Calculated properties

[r2SCAN meta-GGA] Mn3S4 in P-1, No. 2: states at the Fermi level = 0.10 per eV per atom
[r2SCAN meta-GGA] LaY2Pd4Ga2 in C2/m, No. 12: states at the Fermi level = 0.64 per eV per atom